Computed values

compound & space group & system & functional & remark & result & measured \\
\hline
V2CrGaO6 & R3 & neutral V-on-Cr antisite, 40-atom cell & AK13 & - & total spin magnetic moment of the cell 5.002 Bohr magnetons; largest atomic spin magnetic moment 2.825 Bohr magnetons & - \\
RbLi2AsCl6 & R-3 & - & LAK & - & direction-averaged hole mass mh (harmonic mean) 4.489 m0 & - \\
Hf8C2N3 & C2/m, monoclinic & - & r²SCAN & - & average DOS within approximately ±0.4 eV of the Fermi level 0.402 states/eV per atom & - \\
La2PtPd2 & Immm & (010) surface, 13.3 Å film & GGA-PBEsol & - & work function Φ 3.60 eV & - \\
hexagonal TiBaO3 & P63/mmc, hexagonal & - & r2SCAN+D3(BJ) & - & computed largest eigenvalue gap in the neighborhood of the Fermi level 2.251 eV; computed E_LUMO − E_HOMO 2.251 eV & TiBaO3 (perovskite, P4mm): band gap = 3.3 eV (approximate) \\
ZnCu2Sr2O2S2 & I4/mmm, tetragonal & (100) face, slab thickness = 6.0 Å & HSE & - & surface energy per unit area 0.83 J/m^2 & - \\
alpha-KB3H8 & - & point defect C_B (4-fold site), 1/12 substitution & r²SCAN & - & total spin magnetic moment of the cell 0.999 Bohr magnetons; largest atomic spin magnetic moment 0.257 Bohr magnetons & - \\
ordered CuInSe1.75S0.25 & Imm2, orthorhombic & - & B3LYP & doubtful: it includes the strain energy of another functional's geometry & ΔE_mix vs. P-4m2 CuInS2 and P-4m2 CuInSe2 3.458 meV atom⁻¹ & - \\
AlCo2Ru & Fm-3m, cubic & (110) face, slab thickness = 4.1 Å & TASK & - & average DOS within approximately ±0.2 eV of the Fermi level 0.799 states/eV per atom; spin polarization near the Fermi level -43.20 %; largest atomic spin magnetic moment 1.865 Bohr magnetons & - \\
GaRbSbH & P3m1, trigonal & - & r2SCAN+D4 & doubtful: it includes the strain energy of another functional's geometry & formation enthalpy -0.41 eV per atom & - \\
Zn5Au & P21/m, monoclinic & (010) face, slab thickness = 12.0 Å & optB88-vdW & doubtful & average DOS within approximately ±0.2 eV of the Fermi level 0.264 states/eV per atom & - \\
Au5Pd4 & Immm, orthorhombic & (010) face, slab thickness = 8.5 Å & HSE & - & work function Φ 4.96 eV & - \\
WSnS2Te2 & Cm & As substituting for Te (9-fold site), 1 in 12 & r2SCAN+rVV10+SOC & doubtful: the cells may differ in a second way, such as a distortion that only some of them made, so their differences needn't come from the stated change & average DOS within approximately ±0.4 eV of the Fermi level 0.343 states/eV per atom & - \\
Mn2NiCoCa6O12 & R32, rhombohedral & - & GGA-PBEsol & not the ground state & largest atomic spin magnetic moment 2.580 Bohr magnetons; ΔE_mix vs. R-3c Ca3CoMnO6 and R-3c Ca3NiMnO6 0.360 meV atom⁻¹ & - \\
GaMg2 & P-62m, hexagonal & - & r²SCAN & - & average DOS within approximately ±0.4 eV of the Fermi level 0.299 states/eV per atom & - \\
RhBa6Sb2 & P31m, trigonal & neutral point defect C_i, 27-atom cell, μi = μi(pure element) & PET-OMAD-S (machine-learned potential) & - & E_form 0.76 eV & - \\